Simulation summary

crystal	symmetry	system	method	result
ordered FeSe$_{0.5}$Te$_{0.5}$	#99	ultrathin sheet, 2-layer	rev-vdW-DF2	near-Fermi-level density of states (DOS, window half-width ≈ 0.2 eV) 0.694 states/eV per atom; electron spin polarization in an energy window around E$_{F}$ -1.37 %; maximum atom-resolved spin moment 1.760 μB
ScBiO$_{3}$	#161	$\mathrm{Sn_{Sc}}$, on 1 of 6 sublattice sites	PBEsol	calculated largest energy gap near the Fermi level 2.260 eV; calculated occupied-unoccupied gap 0.105 eV